First-principles data

With a mean-field microkinetic model on r²SCAN+rVV10//rev-vdW-DF2 (worse than guessing on published processes), we obtain for thermal ALD of Ru on Ru(0001) from Ru(C6H6)(tmm), then O2, then NH3 (doses: 10 Pa for 2 s then 100 Pa for 10 s then 100 Pa for 10 s, with 5 s purges, tmm: trimethylenemethane) (remark: this model missed its lab check; the model has no sink for the precursor's carbon, so any that stays limits growth; self-limited growth, with solid RuO2 favoured) a net Ru deposition per ALD cycle at 300 °C of 3.4 atoms/nm².
Calculations on thermal ALD of RuSi with Ru(CO)₅ as the first precursor and SiH₂Cl₂ as the co-reactant on the Ru/Si-terminated (110) face of CsCl-structured RuSi (doses: 10 Pa for 2 s then 100 Pa for 10 s, with 5 s purges) with a mean-field microkinetic model on RPBE//rev-vdW-DF2 (worse than guessing on published processes) (remark: this model missed its lab check; growth from the precursor alone may be false; the model has no sink for the precursor's carbon, so any that stays limits growth; some by-products' volatility is assumed; unlimited, CVD-like growth from an endless supply of gas, off the film's composition) yield a net Ru deposition per ALD cycle at 100 °C of 3.8 atoms/nm², a net Si deposition per ALD cycle at 100 °C of 0.17 atoms/nm², a net Ru deposition per ALD cycle at 200 °C of 170 atoms/nm², a net Si deposition per ALD cycle at 200 °C of 82 atoms/nm², a net Ru deposition per ALD cycle at 400 °C of 560 atoms/nm² and a net Si deposition per ALD cycle at 400 °C of 830 atoms/nm².